Compound & Space group & System & Theory & ΔH$_{f}$ of the defect at E$_{F}$ = E$_{VBM}$ + E$_{g}$/2 in its most favorable growth limit [eV] \\
\hline
ordered Cd$_{0.25}$Zn$_{0.75}$Se & P$\bar{4}$3m & $\mathrm{Li_{Zn}}$ & the study of a defect (r2SCAN, against HSE06's band edges, with one trapped carrier's self-interaction removed) & 0.08 \\